Computed values

r²SCAN run on trigonal Ba3Be2O6Sr [P-3m1, trigonal] finished: hole mass (in the ab plane) = 1.2 m_e, hole mass (along c) = 21 m_e
r²SCAN run on orthorhombic B3O6Y [Ibam, orthorhombic] finished: hole mass (along c) = 1.1 m_e, hole mass (along a) = 5.8 m_e, hole mass (along b) = 6.7 m_e
r²SCAN run on monoclinic CuLa2O6Zr [P21/m, monoclinic] finished: hole mass (along c) = 0.88 m_e, hole mass (normal to the bc plane) = 3.8 m_e, hole mass (along b) = 4.3 m_e
r2SCAN+rVV10 run on orthorhombic Cu2KNbSe4 [Ama2, orthorhombic] finished: hole mass (along a) = 0.61 m_e, hole mass (along b) = 2.1 m_e, hole mass (along c) = 2.5 m_e